ZrCp(NMe2)3 adsorbed on β-Si3N4(0001) with 6.0 OH and 6.0 NH per nm² (coverage 0.67 per nm², reacted: ZrC11H24N3 (with H from the surface, on O)) was studied in ωB97M-V//r2SCAN+rVV10 (remark: not checked against measurements; the surface is metastable, as it has a lower form; other products may be lower), where its reactive adsorption energy E$_{ads}$ vs. gas-phase adsorbate (more negative = stronger binding) equals -1.78 eV.